DFT results

[r2SCAN+D3(BJ)] As4Se3Te3 (Cm): cell parameter a = 19.67 Å, unit cell dimension b = 3.903 Å, c = 6.774 Å, volumetric mass density = 5.915 g/cm³, ⟨dNN⟩ = 2.679 Å, angle β between the conventional lattice vectors a and c = 96.95 deg
[DFT (r2SCAN)] Na2ZnSiS2Se2 (Fmm2), -1.2% biaxial strain in the (010) plane: cell parameter a = 7.448 Å, unit cell dimension b = 7.810 Å, c = 13.09 Å, volumetric mass density = 3.154 g/cm³, ⟨dNN⟩ = 2.340 Å, minimum first-shell coordination distance d_min of Si = 2.141 Å